{"compound": "AgNb5", "space_group": "Cmmm", "system": "[100] axis strained uniaxially by +3%", "method": "HSE06", "cell volume per atom [Å³ per atom]": 18.0}